| Compound | Case | Theory | Remark | Mixing energy relative to isostructural Sn3GeS4Se4 and Sn3GeTe4Se4 sheets [meV atom⁻¹] |
|---|---|---|---|---|
| Sn3GeTeS3Se4 | sheet | r²SCAN | doubtful: it includes the strain energy of another functional's geometry | -7.856 |
| Sn3GeTe2S2Se4 | 2D sheet | DFT-LDA | doubtful: the cell and its end members may not have kept one structure | 0.889 |